O-substituted monolayer MoS2 (2.9 O per nm² on S sites), recoil ejection of Mo from the surface, kick along the outward normal to the Mo atom, which has 4 Mo-S and 2 Mo-O bonds to the surface and lies 1.66 Å below the highest atom, 1.40 nm² cell at 0 K, one trajectory after a recoil of 19.8 eV / r²SCAN molecular dynamics / perpendicular kinetic energy E_⊥ of Mo at 8.64 fs 16.53 eV / perpendicular kinetic energy E_⊥ of Mo at 18.78 fs 11.49 eV / perpendicular kinetic energy E_⊥ of Mo at 28.39 fs 10.16 eV / perpendicular kinetic energy E_⊥ of Mo at 40.42 fs 9.28 eV / perpendicular kinetic energy E_⊥ of Mo at 53.16 fs 7.79 eV / perpendicular kinetic energy E_⊥ of Mo at 64.91 fs 5.96 eV